Computed values

Compound, Symmetry, Functional, Calculated Eg [eV], observed
rutile tin(IV) oxide, P42/mnm, DFT-PBEsol, 1.0, band gap = 3.5 eV (rutile)
LiInPCl, P-6m2, SCAN, 0.0, -
plumbous bromide (PbBr2), P63mc, GW (G0W0@PBE), 3.5, PbBr2 (Pnma): band gap = 4.23 eV (from exciton spectrum)
MgGdNi4, F-43m, WC, 0.0, -